DFT results

- spinel trizirconium tetranitride: HSE06 + SOC S (undoped, τ ∝ 1/DOS, 900 K) -859 μV K⁻¹
- Ba$_2$BiCa$_2$SSb (space group I4mm): r2SCAN + SOC (remark: The undoped crystal's own electrons and holes change the coefficient by 10 μV/K or more up to 10¹⁸ per cm³ at 600 K and up to 10¹⁹ at 900 K, and the second set's often at heavier doping and lower temperature too. Those values hang on the gap, and on giving electrons and holes the same relaxation time. r2SCAN usually makes a gap too narrow. HSE06 gives these bands a gap of 0.56 eV) S (undoped, τ ∝ 1/DOS, 300 K) -285 μV K⁻¹, S (undoped, τ ∝ 1/DOS, 600 K) -191 μV K⁻¹, S (undoped, τ ∝ 1/DOS, 900 K) -143 μV K⁻¹
- AsCdGePSn (space group P1): r2SCAN + SOC (remark: The undoped crystal's own electrons and holes change the coefficient by 10 μV/K or more up to 10²⁰ per cm³ at 300 K, up to 10²⁰ at 600 K and up to 10²⁰ at 900 K, and the second set's often at heavier doping and lower temperature too. Those values, of which some even have their sign reversed, hang on the overlap, and on giving electrons and holes the same relaxation time. r2SCAN can close a real gap. HSE06 gives these bands a gap of 0.04 eV) S (undoped, τ ∝ 1/DOS, 300 K) -16 μV K⁻¹, S (undoped, τ ∝ 1/DOS, 600 K) -13 μV K⁻¹, S (undoped, τ ∝ 1/DOS, 900 K) -10 μV K⁻¹
- BaCaMgBi2 (space group Cmc21): r2SCAN + SOC (remark: The undoped crystal's own electrons and holes change the coefficient by 10 μV/K or more up to 10¹⁸ per cm³ at 300 K, up to 10¹⁹ at 600 K and up to 10²⁰ at 900 K, and the second set's often at heavier doping and lower temperature too. Those values, of which some even have their sign reversed, hang on the gap, and on giving electrons and holes the same relaxation time. r2SCAN usually makes a gap too narrow. HSE06 gives these bands a gap of 0.11 eV) S (undoped, τ ∝ 1/DOS, 300 K) 115 μV K⁻¹, S (undoped, τ ∝ 1/DOS, 600 K) 54 μV K⁻¹, S (undoped, τ ∝ 1/DOS, 900 K) 27 μV K⁻¹
- Ca$_6$FGe$_2$N (space group Fm$\bar{3}$m): HSE06 + SOC S (undoped, τ ∝ 1/DOS, 300 K) 34 μV K⁻¹, S (undoped, τ ∝ 1/DOS, 600 K) -20 μV K⁻¹, S (undoped, τ ∝ 1/DOS, 900 K) -35 μV K⁻¹
- LaMgGa (space group P-62m): r2SCAN + SOC (remark: The undoped crystal's own electrons and holes change the coefficient by 10 μV/K or more up to 10²⁰ per cm³ at 300 K, up to 10²¹ at 600 K and up to 10²¹ at 900 K, and the second set's often at heavier doping and lower temperature too. Those values, of which some even have their sign reversed, hang on the overlap, and on giving electrons and holes the same relaxation time. r2SCAN can close a real gap. HSE06 gives these bands no gap) S (undoped, τ ∝ 1/DOS, 300 K) 18 μV K⁻¹, S (undoped, τ ∝ 1/DOS, 600 K) 16 μV K⁻¹, S (undoped, τ ∝ 1/DOS, 900 K) 12 μV K⁻¹
- Al$_4$CdSSb$_4$ (space group R3m): r2SCAN + SOC (remark: The undoped crystal's own electrons and holes change the coefficient by 10 μV/K or more up to 10¹⁸ per cm³ at 900 K, and the second set's often at heavier doping and lower temperature too. Those values hang on the gap, and on giving electrons and holes the same relaxation time. r2SCAN usually makes a gap too narrow. HSE06 gives these bands a gap of 1.14 eV) S (undoped, τ ∝ 1/DOS, 600 K) -493 μV K⁻¹, S (undoped, τ ∝ 1/DOS, 900 K) -345 μV K⁻¹
- AsTeY (space group Pnma): HSE06 + SOC S (undoped, τ ∝ 1/DOS, 300 K) -97 μV K⁻¹, S (undoped, τ ∝ 1/DOS, 600 K) -93 μV K⁻¹, S (undoped, τ ∝ 1/DOS, 900 K) -91 μV K⁻¹